Zr2PI2 (P-3m1) by anisotropic Eliashberg theory in PBEsol -> anisotropic Eliashberg Tc 0.0 K